DFT results

Formula  Symmetry  System  Method  Largest principal self-force constant with all other atoms frozen [eV/Å²]  on-site IFC (intermediate axis, other atoms fixed) [eV/Å²]  on-site force constant along the softest direction (all other atoms fixed) [eV/Å²]
β-Si3N4  P63/m  C on N's site next to P on Si's site, charge 0, C1 symmetry, atom: the defect's C, with 1 P and 2 Si as neighbours  r²SCAN  49.7  40.0  7.90